| crystal | symmetry | case | method | remark | result |
|---|---|---|---|---|---|
| baddeleyite (ZrO2) | - | vacancy–Sr complex (VO–SrZr), charge 0, on the O site with 3 Zr at 2.05 to 2.16 Å, atom: Sr with 7 O at 2.28 to 3.07 Å, part of the defect | HSE06 ΔSCF on r2SCAN geometries | such values missed their lab check, which had only other elements | Sr 3d XPS chemical shift vs. Sr on the Zr site (q = -2) 1.43 eV |
| ordered Hf0.5Zr0.5O2 | Pc | Sr–Al complex (SrHf–AlHf), polar orthorhombic phase, Hf and Zr in alternate (001) planes, charge -3, atom: Sr with 8 O at 2.34 to 3.06 Å, part of the defect | r2SCAN ΔSCF | such values missed their lab check, which had only other elements | Sr 3d XPS chemical shift vs. Sr on the Hf site (q = -2) 0.21 eV; Sr 3d BE shift due to initial-state effects, relative to the Sr-on-Hf defect at q = -2 0.20 eV; final-state component of the Sr 3d CLS (vs. Sr_Hf with q = -2) 0.01 eV |